Within r2SCAN on HSE06 geometries, a Ti substitutional on Zr in monoclinic ZrO₂ (charge -2, spin 1, about C1 symmetry, nucleus: Zr with 7 O at 1.98 to 2.32 Å, 3.93 Å from the atom with the most spin) (remark: hardly checked against measurements for such a metal; the isotropic part lacks core polarization; in a test radical the isotropic part was over 25% off the all-electron value) is found to have a ⁹¹Zr anisotropic hyperfine coupling constant b (A∥ = a + 2b) of 0.46 MHz.